Calculated properties

Within hybrid DFT (HSE06), LaZnCu4 (F-43m) is found to have an energy of formation of -0.2 eV per atom.
Ba₂AuSb (barium gold antimonide) (Amm2) was studied in hybrid DFT (HSE06) (remark: doubtful: it includes the strain energy of another functional's geometry), where its energy of formation equals -1.0 eV per atom.
Within SCAN+rVV10, Rb₂ClBr (P4/mmm) is found to have a volume of 38 Å³ per atom.
Within PET-OMat-S (machine-learned potential), Na2S3 (Fdd2) is found to have a bulk modulus of 15 GPa.
iridium monoboride (IrB) (Pnma) was studied in hybrid DFT (HSE06), where its computed band gap equals 0.0 eV.
LiYSTe (P3m1) was studied in DFT (PBEsol), where its volume equals 26 Å³ per atom.
CoSnCl₅F (P1) (pressure: 2 GPa) was studied in DFT (r2SCAN) (remark: without LO-TO splitting), where its top optical phonon equals 424 cm⁻¹.
Within DFT (PBEsol), InAlSe₂ (indium aluminum selenide) (Cc) (remark: doubtful: it relaxed to a cell whose proportions differ from the given one's by over 8%) is found to have a hole mass (harmonic mean over directions) of 0.513 m_e, a shear modulus (Hill average) of 14.70 GPa, a Young's modulus (Hill average) of 37.36 GPa, a Poisson's ratio (Hill average) of 0.271, a longitudinal speed of sound in a polycrystal of 3.116 km/s and a transverse speed of sound in a polycrystal of 1.747 km/s.
CdHgIn₂F₁₀ (cadmium mercury indium fluoride) (P1̄) was studied in DFT (PBEsol) (remark: without LO-TO splitting), where its top optical phonon equals 538 cm⁻¹.
VTaO4 (F222) was studied in hybrid DFT (HSE06) (remark: not the ground state), where its net moment equals 0.0 μB per atom.
Within DFT (PBEsol), the Ti-Pt-Ga compound TiPtGa (P6₃/mmc) is found to have a volume of 15 Å³ per atom.
the Ru-Ni compound RuNi (P4/nmm) was studied in DFT (LDA), where its volume equals 12 Å³ per atom.